* Mg$_{2}$Cd$_{2}$SeTe$_{3}$ (P3m1): DFT (r2SCAN) density 4.673 g/cm³, mean distance to the nearest neighbour 2.747 Å, lattice constant a 4.520 Å, lattice constant c 14.77 Å, mean distance from the Mg site to its 4 nearest neighbours 2.748 Å
* Hf10ZnCd (I4/mmm): DFT (r2SCAN) density 12.61 g/cm³, mean distance to the nearest neighbour 3.066 Å, lattice constant a 4.487 Å, lattice constant c 25.66 Å, mean distance from Zn to its 12 nearest neighbours 3.059 Å, mean distance from Cd to its 12 nearest neighbours 3.059 Å
* PbFeMn$_{2}$ (P4/mmm): DFT (PBEsol) density 10.65 g/cm³, mean distance to the nearest neighbour 2.710 Å, lattice constant a 3.967 Å, lattice constant c 3.694 Å, mean distance from the Pb site to its 14 nearest neighbours 2.878 Å
* TiNaSe$_{2}$ (I$\bar{4}$m2): DFT (PBEsol) density 4.027 g/cm³, mean distance to the nearest neighbour 2.628 Å, lattice constant a 3.782 Å, lattice constant c 13.20 Å, mean distance from the Ti site to its 4 nearest neighbours 2.437 Å
* CdMg$_{2}$Te$_{2}$Se (Cmc2$_{1}$): DFT (r2SCAN) density 4.309 g/cm³, mean distance to the nearest neighbour 2.666 Å, lattice constant a 13.45 Å, lattice constant b 7.759 Å, lattice constant c 7.318 Å, mean distance from Te to its 4 nearest neighbours 2.806 Å
* Zn$_{4}$Pd$_{3}$Rh (P4/mmm): DFT (PBEsol) density 10.51 g/cm³, mean distance to the nearest neighbour 2.592 Å, lattice constant a 4.242 Å, lattice constant c 6.002 Å, mean distance from the Pd site to its 8 nearest neighbours 2.602 Å
* Al$_{3}$CoTi$_{2}$ (R$\bar{3}$m): DFT (r2SCAN) density 4.469 g/cm³, mean distance to the nearest neighbour 2.583 Å, lattice constant a 5.067 Å, lattice constant c 11.81 Å, mean distance from the Co site to its 6 nearest neighbours 2.453 Å
* Hg$_{6}$Se$_{2}$Te$_{3}$S (C2): DFT (PBEsol) density 9.250 g/cm³
* rock-salt ScS (Fm-3m), +3.6% uniaxial strain along [110]: DFT (r2SCAN) density 3.569 g/cm³, mean distance to the nearest neighbour 2.599 Å, shortest distance from S to its first shell of neighbours 2.599 Å, longest distance from S to its first shell of neighbours 2.628 Å, mean transverse strain -1.038 %; vs observed: unstrained ScS (NaCl type, Fm-3m): density = 3.66 g/cm³ (298 K)
* Ca2InIO6 (R3): hybrid DFT (HSE06) density 4.486 g/cm³, mean distance to the nearest neighbour 2.027 Å, lattice constant a 5.725 Å, lattice constant c 16.35 Å, mean distance from the In site to its 3 nearest neighbours 2.422 Å
* In$_{3}$Al$_{3}$P$_{5}$Bi (Cm): hybrid DFT (HSE06) density 4.429 g/cm³, mean distance to the nearest neighbour 2.448 Å, lattice constant a 15.23 Å, lattice constant b 4.102 Å, lattice constant c 9.824 Å, β of the conventional cell 105.4 °
* AgCsSe (P4/nmm): hybrid DFT (HSE06) density 5.667 g/cm³, mean distance to the nearest neighbour 3.075 Å, lattice constant a 4.743 Å, lattice constant c 8.329 Å, mean distance from the Cs site to its 9 nearest neighbours 3.673 Å